DFT results

the reaction PtOCl2(g) + e⁻ → PtOCl⁺(g) + Cl(g) + 2e⁻ was studied in B2GP-PLYP-D3(BJ)//ωB97X-D3(BJ) (remark: not checked against measurements; a ground state's spin is unsure), where its Eth (thermochemical, 0 K) equals 12.62 eV. Within RPBE, Si_W at the (112)[1-10] symmetric tilt grain boundary in C11b WSi2 (antisite atoms at a planar density of 1 per 0.82 nm²) (remark: not checked against measurements) is found to have a Rice-Wang embrittlement energy per antisite atom, negative if embrittling, antisite atom at the most stable site of either fracture surface of -1.39 eV. Within r²SCAN+rVV10, the SF6 adsorption complex on an isolated two-dimensional WSe2 single layer (undissociated, 0.66 molecules/nm²) is found to have a shortest non-bonded adsorbate F to surface Se distance of 3.48 Å and a largest change in d(S–F) from the free to the adsorbed molecule of 0.002 Å. S substituting for Ir at the metastable form of the coincidence interface of IrAl(110) with O-terminated α-quartz SiO2(0001) (interfacial solute density of one atom per 1.27 nm², 10:6 surface cells in coincidence at 0°, SiO2 side strained by 1.4% and -0.6%) was studied in r2SCAN (remark: not checked against measurements; an idealized interface, with no sites tried inside the SiO2; the partner has distorted; the clean interface may be only metastable; the host has moments that may be an artifact), where its minimum segregation energy over all sites, relative to a substitutional site in bulk IrAl (negative if bound) equals -5.08 eV. Within r²SCAN on HSE06 geometries, germanium substituting for silicon neighboring boron substituting for silicon (GeSi–BSi) in alpha-quartz silica in #154 (charge +1, spin 1, about C1 symmetry, nucleus: Ge with 4 O at 1.71 to 1.79 Å, part of the defect, 3.55 Å from the atom with the most spin) (remark: HSE06, which gave the structure, may spread the hole too far; the isotropic part lacks core polarization) is found to have an a_iso(⁷³Ge) of 2.83 MHz and a uniaxial part (A∥ − A_iso)/2 of the Ge-73 hyperfine tensor of -0.18 MHz. Within detailed balance with unit sticking on rev-vdW-DF2, Al(N(CH3)2)2Cl adsorbed on a (100)-oriented, aluminum-terminated RuAl substrate (remark: this method missed its lab check on binding energies) is found to have a log10 of the desorption rate constant in s⁻¹ at 200 °C of -12.8, a log10 of the desorption rate constant in s⁻¹ at 300 °C of -7.1 and a log10 of the desorption rate constant in s⁻¹ at 400 °C of -3.1. A C atom (bonded to 3 H and N; one of 6 alike) of intact adsorbed ZrCp(NMe2)3 on bare Rh(111) surface (adsorption density 1.01 nm⁻²) was studied in r²SCAN ΔSCF on r²SCAN+rVV10 geometries (remark: its lab check passed, but had no case like this), where its C 1s binding energy (referenced to the Fermi level, calibrated to one measured line) equals 285.45 eV. the dissociation of Al(N(CH3)2)(C2H5)* into Al(C2H5)* and N(CH3)2* on Al-terminated γ-TiAl(110) was studied in harmonic transition-state theory on optB88-vdW//rev-vdW-DF2 (remark: the same calculation in rev-vdW-DF2 missed its lab check on barriers), where its lg(k_fwd/s⁻¹) at 200 °C equals 6.0, its lg(k_fwd/s⁻¹) at 300 °C equals 7.3, its lg(k_fwd/s⁻¹) at 400 °C equals 8.3 and its log₁₀(k_−1/s⁻¹), reverse step, per site with θ = 1 for each reacting adsorbate, T = 300 °C equals 8.8. hcp Ru(0001) with a flat, clean surface (slab supercell with a 101 Å² surface area per side) was studied in r2SCAN (remark: not checked against measurements), where its k∥-conserving fraction of electron reflection equals 1 and its interband reflection probability of electrons equals 0.13. Within ωB97X-D3(BJ), the reactant complex of the gas-phase ligand exchange Pt(acac)2 + AlH(CH3)2 → PtH(acac) + Al(acac)(CH3)2 (singlet; acac: acetylacetonate) is found to have a d(Al–O) for the bond formed by the reaction of 2.03 Å and a Mayer bond index of the Al-O bond that the reaction creates of 0.35. The 18 In atoms in amorphous indium gallium zinc oxide with an atomic ratio of In:Ga:Zn = 1:2:1 (pristine, quenched model 3) was studied in r²SCAN with semicore states (remark: such values missed their lab check, which had only other elements; a learned potential made the glass), where its mean absolute ¹¹⁵In quadrupolar coupling constant C_Q over all sites equals 240 MHz, its ¹¹⁵In QCC C_Q (mean magnitude over the 7 atoms with an oxygen coordination number of 5) equals 241 MHz and its ¹¹⁵In QCC C_Q (mean magnitude over the 11 atoms with an oxygen coordination number of 6) equals 240 MHz. A Ga atom (bonded to 4 O at 1.83 to 1.91 Å) (the higher in coupling of 2 such) in InGaZnO4 in a low-density amorphous state at 5.24 g/cm³ (pristine, quenched model 7) was studied in LAK on r²SCAN geometries (remark: such values missed their lab check; a learned potential made the glass), where its C_Q (e²qQ/h) of ⁷¹Ga equals 10.3 MHz. Within LAK on r²SCAN geometries, Si (Fd-3m) with Te on 1.56% of the Si sites (7.7×10²⁰ cm⁻³) (periodic array of neutral dopants, at the undoped r2SCAN lattice, no spin-orbit coupling) (remark: not checked against measurements) is found to have an electron Fermi energy (EF − Ec) from the unperturbed host band structure at the same carrier concentration of 0.341 eV and an electronic density of states at EF from the undoped band structure, rigidly filled with the same number of conduction electrons of 8.1e+21 per eV per cm³. Within HSE06 on r²SCAN+rVV10 geometries, zincblende AlN with 2.08% B cation substitution (fully relaxed, single Al47BN48 SQS) (remark: not checked against measurements) is found to have a ΔE relative to wurtzite of 51.3 meV per formula unit. The reaction Mo(CO)5* + H2 → Mo(CO)5(H2) (which leaves the surface) on Cu2O(100) with 5.6 bridging OH per nm² (a model of copper's native oxide), carrying the product of Mo(CO)6 → Mo(CO)5* + CO (in-plane cell area 1.43 nm², pressure of the gas 10 Pa) was studied in transition-state theory on HSE06-D3(BJ)//r²SCAN+rVV10 (remark: not checked against measurements; a structure isn't fully relaxed; an upper limit; the final products' energy is unknown), where its log10 of the site-normalised net rate (s⁻¹) at 150 °C, parallel reactions not considered equals -5.4, its log10 of the site-normalised net rate (s⁻¹) at 250 °C, parallel reactions not considered equals -3.7, its log10 of the site-normalised net rate (s⁻¹) at 350 °C, parallel reactions not considered equals -2.5 and its log10 of the site-normalised net rate (s⁻¹) at 450 °C, parallel reactions not considered equals -1.6. the gas-phase reaction CH2Br2 → CHBr2 + H was studied in a collision-limit estimate on ωB97M-V//PBE0-D3(BJ) (remark: not checked against measurements), where its upper limit of log10 k∞ (k∞ in s⁻¹) at 200 °C equals -27.7, its upper limit of log10 k∞ (k∞ in s⁻¹) at 300 °C equals -19.8 and its upper limit of log10 k∞ (k∞ in s⁻¹) at 400 °C equals -14.3. solid Ti(C8H11)Br3 (C8H11 has SMILES Cc1cc[c-](C)c1C) (P-1 phase, molecular solid, 2 formula units in each primitive cell) was studied in rev-vdW-DF2 (remark: this method missed its lab check on differences between like compounds; this functional's sublimation energies depend on the pseudopotentials), where its sublimation energy at 0 K without ZPE equals 107.3 kJ/mol, its ΔH_sub(298 K) equals 103.2 kJ/mol, its negative of the intermolecular lattice energy equals 109.8 kJ/mol and its energy change on relaxing an isolated molecule from its crystal geometry equals -2.5 kJ/mol. Within r²SCAN+rVV10, the band of the antisymmetric B-H stretch of BH2 bonded to Si (one mode per cell) at the reacting site after the step BH3(g) → BH2* + H* (at the two atoms of one dimer (bare Si and bare Si)) on clean Si(001)-2×1 (2.4 nm² cell) (remark: the product may have lower forms) is found to have an ω_harm of 2656 cm⁻¹, an anharmonicity-corrected wavenumber (Morse model) of 2556 cm⁻¹ and a harmonic frequency with H replaced by D of 1988 cm⁻¹. Within rev-vdW-DF2 on r²SCAN+rVV10 geometries, one Sn atom on a free-standing trigonal-prismatic (1H) MoTe2 monolayer lacking one Te atom in the upper face and the Te atom directly beneath it (remark: not checked against measurements; leaving the opening costs more) is found to have a permeation barrier across the sheet, referenced to the landing site of 0.62 eV. Within r²SCAN+rVV10, polar orthorhombic (Pca21) Hf0.5Zr0.5O2 with La on 12.5% of the cation sites and F on 6.25% of the anion sites (stress-free, one quasi-random Hf14Zr14La4O60F4 cell, lowest unconstrained path found for polarization reversal in 32 formula units) is found to have a V‡ per cation site of 35.40 Å³ and a calculated band-gap energy (at the transition state) of 4.51 eV. A Zn atom (bonded to 4 O; 3.53 Å from the defect) at interstitial H (charge -1; as a hydroxyl; nearest metals Zn at 2.3 Å, Zn at 2.4 Å, Ga at 2.5 Å, Zn at 2.5 Å and Zn at 2.6 Å) in amorphous gallium zinc oxide with an atomic Ga:Zn ratio of 1:5 was studied in LAK on r²SCAN geometries (remark: such values missed their lab check; a learned potential made the glass; it may ionize in a larger cell; metals trap two of the electrons, and in HSE06 such forms are almost never as stable as charge +1; includes a lasting rearrangement of the glass), where its ⁶⁷Zn quadrupole coupling constant (C_Q) equals -16.1 MHz. a pair of neutral Be and Sr atoms in vacuum (lowest electronic state found, relative to the separated-atom limit) was studied in scalar-relativistic LDA (remark: not checked against measurements), where its interatomic potential at 2.4 Å equals 0.633 eV, its interatomic potential at 2.6 Å equals 0.296 eV, its interatomic potential at 2.8 Å equals -0.098 eV and its interatomic potential at 3 Å equals -0.299 eV. ZnO with 33.3% cation-site Cd doping in the layered-hexagonal (h-BN-type) phase, layers held planar (fully relaxed, single Zn32Cd16O48 SQS) was studied in r²SCAN+rVV10 (remark: not checked against measurements), where its ΔE relative to wurtzite equals 85.3 meV per formula unit. the gas-phase reaction Si(CH3)3(OCH3) + SiH(OSiH3)3 → Si(CH3)3(Si(OSiH3)3) + CH3OH (second reactant: a molecular model of a hydride; surface modeled: silica) was studied in ωB97M-V//ωB97X-D3(BJ) (remark: not checked against measurements), where its ΔH_rxn at 298 K equals 124.1 kJ/mol, its ΔG of reaction at 100 °C and 1 bar equals 126.9 kJ/mol, its ΔG of reaction at 200 °C and 1 bar equals 128.0 kJ/mol, its ΔG of reaction at 300 °C and 1 bar equals 129.1 kJ/mol and its ΔG of reaction at 400 °C and 1 bar equals 130.3 kJ/mol.